First-principles data

Pt4Ag2InGa in P4/mmm, +2% (001) biaxial strain by LAK => density of states within about 0.4 eV of the Fermi level 0.265 states/eV per atom
Ti2Mo8AlNi in P-1, P = 9 GPa by HISS => density of states within about 0.4 eV of the Fermi level 0.638 states/eV per atom
NbMo2SiC4 in P3m1, ordered P3m1 structure with 20% unlike-atom pairs by r²SCAN => density of states within about 0.4 eV of the Fermi level 0.456 states/eV per atom
TiSiGe in P2/c by r²SCAN => density of states within about 0.4 eV of the Fermi level 0.349 states/eV per atom